| Formula | Case | Theory | Remark | net growth per cycle of rhodium at a deposition temperature of 100 °C [atoms/nm²] |
|---|---|---|---|---|
| thermal atomic layer deposition of rhodium from [Rh(C2H4)2(acac)] and O3 on the Rh(111) surface | doses: 10 Pa for 2 s then 100 Pa for 10 s, with 5 s purges, acac: acetylacetonate | a mean-field microkinetic model on r²SCAN+rVV10//rev-vdW-DF2 (worse than guessing on published processes) | this model missed its lab check; depends on steps whose barriers are unknown; the model has no sink for the precursor's carbon, so any that stays limits growth; the slab's lower magnetic state isn't used; self-limited growth, with solid RhO2 favoured | 1.1 |